Calculated properties

Calculations on Cu/Cu(111), single adatom at an A-type step with alternating Cu and Zn edge atoms with DFT-PBEsol (remark: the same calculation in r2SCAN+rVV10 missed its lab check on barriers; the added element's arrangement is assumed) yield a hopping barrier on the upper terrace of 0.060 eV, a hopping barrier along the step's foot of 0.363 eV, a barrier for descending the step by a hop, from its upper edge of 0.611 eV, a Ehrlich-Schwoebel barrier by a hop (descent saddle less terrace saddle) of 0.524 eV, a barrier for descending the step by exchange, from its upper edge of 0.291 eV and a Ehrlich-Schwoebel barrier by exchange (descent saddle less terrace saddle) of 0.203 eV.